Simulation summary

crystal	space group	case	functional	remark	result	measured
CoPS	P21/c	(010) surface, 5.3 Å film	HSE06	-	calculated direct band gap 1.256 eV	-
Ba4InO(001)	No. 88	9.0 Å thin film	SevenNet-0 (machine-learned potential)	-	surface energy per unit area 0.1 J/m²	-
CuB2C8N8	-	phosphorus on the nitrogen site (site 1 of 3) in a sheet, 1 out of 8	r²SCAN+D4	doubtful	valence band maximum below the vacuum level 7.0 eV	-
LiSb3O4Cl2(110)	No. 38	5.6 Å thin film	r²SCAN+rVV10	doubtful: the cell's symmetry or starting geometry may have kept it from a lower structure	electron affinity χ 2.9 eV	-
orthorhombic PtSi	-	indium on the platinum site, 1 out of 16	r²SCAN+SOC	doubtful: it includes the strain energy of another functional's geometry	ΔE_sub 3.6 eV	-
HfTa2NbC4	No. 25	-	LDA	-	electronic density of states near the Fermi level (within about 0.4 eV) 0.318 states/eV per atom	-
Ir2BiSbSe2	No. 4	-	LDA	-	median optical excitation energy 2.865 eV	-
Ta3Nb4N7	No. 139	-	optB88-vdW	-	electronic density of states near the Fermi level (within about 0.4 eV) 0.438 states/eV per atom	-
MgGeO3 ilmenite	-	cobalt on the magnesium site, doped with 25% cobalt	MVS	-	total spin magnetic moment of the cell 2.998 μB; maximum local spin moment 2.717 μB	-
VZn2Ga	No. 123	neutral vacancy on the gallium sublattice, 32 atoms per supercell	HSE06	-	electronic density of states near the Fermi level (within about 0.4 eV) 0.330 states/eV per atom	-
Ti2Pt2Se5Te3	No. 156	neutral vacancy on the selenium sublattice (site 4 of 5), 36-atom simulation cell, with respect to the elemental phases	LDA	doubtful: it includes the strain energy of another functional's geometry	formation energy 2.3 eV	-
Ba3YSb2O9	No. 164	neutral vacancy on the barium sublattice (site 1 of 2), 30-atom simulation cell, with respect to the elemental phases	PBEsol	-	formation energy 5.2 eV	-
Pt2Pd4GeSi2	No. 1	nickel on the platinum site (3-fold site), 1 out of 6	PBEsol	-	ΔE_sub 0.5 eV	-
MgCu2O3	No. 59	phosphorus on the magnesium site, doped with 12.5% phosphorus	r2SCAN	-	unit-cell parameter a 4.046 angstrom; lattice parameter b 9.439 angstrom; lattice parameter c 3.104 angstrom; average distance from the dopant site to its 6 nearest neighbors 1.745 angstrom; relative change in volume per atom -0.754 %	-
Sc5Co2Ag	No. 69	neutral silver-on-cobalt antisite defect, 32 atoms per supercell	r2SCAN	-	mean outward relaxation of the nearest neighbours around the defect 0.123 angstrom; maximum host-atom displacement Δr_max 0.222 angstrom	-
tetragonal PdS	-	magnesium on the palladium site (site 2 of 3), 1 out of 16	HSE06	-	calculated width of the largest electronic gap close to EF 1.026 eV; calculated highest occupied to lowest unoccupied eigenvalue gap 1.026 eV	undoped PdS (P42/m): band gap 1.6 eV